First-principles data

crystal	case	functional	result
monoclinic (P21/c) Hf0.5Zr0.5O2 with Ca on 3.12% of the cation sites and compensating vacancies on 1.56% of the O sites	clamped to the polar phase's (001) plane at +3% biaxial strain, in its own lowest orientation, one quasi-random Zr16Hf15CaO63 cell	r²SCAN+rVV10	effective coordination number of Ca 5.9; mean bond length of Ca 2.282 Å; effective coordination number of Hf 6.6; mean bond length of Hf 2.128 Å; effective coordination number of Zr 6.6; mean bond length of Zr 2.143 Å
polar Pca2₁ ZrO2 containing Ca on 3.12% of cation sites together with compensating O-site vacancies on 1.56% of O sites	+2% biaxial strain relative to the polar phase's (111) plane, lowest-energy orientation for this phase, one Zr31CaO63 SQS cell	r²SCAN+rVV10	effective coordination number of Ca 6.0; mean bond length of Ca 2.318 Å; effective coordination number of Zr 6.5; mean bond length of Zr 2.150 Å; effective coordination number of O 3.3; mean bond length of O 2.153 Å
polar Pca2₁ HfO2 containing Ca on 6.25% of cation sites together with compensating O-site vacancies on 3.12% of O sites	(001) film, ε_xx = ε_yy = -2%, single SQS cell (Hf30Ca2O62)	r²SCAN+rVV10	effective coordination number of Ca 5.8; mean bond length of Ca 2.284 Å; effective coordination number of Hf 6.6; mean bond length of Hf 2.109 Å; effective coordination number of O 3.4; mean bond length of O 2.113 Å